Task: estimate the Stillinger-Weber (force field) result for ordered CdS0.75Te0.25 [P3m1] (biaxial ε_∥ = -2.4%, (0001) plane) (remark: without LO-TO splitting).
Answer: highest-frequency Γ mode without LO–TO splitting 380 cm-1